ordered PbS₀.₈Se₀.₂ in I4/mmm by HSE06 → computed Eg^dir 0.582 eV
Si2GeC in P-4m2 by LDA → electronic DOS in a window of about ±0.4 eV centered on the Fermi energy 0.198 states/eV per atom
Na3OCl in Pm-3m by PW91 → harmonic average of the effective mass of holes over crystal directions 1.766 mₑ
ordered Sn₀.₃₇₅Si₀.₁₂₅Ge₀.₅ in P-43m by LDA → mean atomic volume 25.8 Å3/atom
Ti₃Si₃N₈ in P-6, Al-for-Ti substitution (AlTi), 1 out of 6 by PBEsol (remark: doubtful: the moment doesn't fit the electron count, so bands are partly filled on this k-mesh) → net spin magnetisation per cell 0.847 Bohr magnetons, largest on-site spin moment 0.122 Bohr magnetons
Ta₃Pb in Pm-3n by WC (remark: doubtful: it includes the strain energy of another functional's geometry) → formation energy per atom 0.26 eV/atom
Si₇C in P-43m, neutral interstitial H (Hᵢ), 32-site supercell by GFN1-xTB (tight binding) → electronic DOS in a window of about ±0.4 eV centered on the Fermi energy 0.211 states/eV per atom
ZrNiSi₂ in Pmn2₁, (100) surface plane, 5.8 Å thick film by PBE → electronic DOS in a window of about ±0.2 eV centered on the Fermi energy 0.651 states/eV per atom
WSeTe in P-6m2, Bi substituting for W (next to 6 Te), under -0.5% of biaxial strain in the (0001) plane, 1 in 8 by rev-vdW-DF2 (remark: doubtful) → substitution energy 2.49 eV
Sr₂RuPbO₆ in C2/m by PBE → computed band-gap energy 0.00 eV
RbFeS₂ in C2/c, (001) surface plane, 4.8 Å thick film by HSE06 → net magnetization 0.75 μ_B/atom
Mg₂AgZn in Fm-3m, neutral Mg-on-Ag antisite defect (MgAg), 32-site supercell by PBE → electronic DOS in a window of about ±0.4 eV centered on the Fermi energy 0.305 states/eV per atom
CaSn in Cmcm, (010) surface plane, 17.2 Å thick film by PBEsol → computed band-gap energy 0.00 eV
LuAuGe in P63mc, (11-20) surface, 4.3 Å film by LDA → ⟨dNN⟩ 2.712 Å, slab thickness between the outermost nuclei 2.587 Å, min. internuclear distance 2.654 Å
RbK2B2Ta3O12 in Amm2 by SevenNet-l3i5+D3(BJ) (machine-learned potential) → formation energy per atom -2.68 eV/atom
Sn₂Pt₂S₇Se in Cm by r2SCAN+D3(BJ) → computed Eg^dir 1.610 eV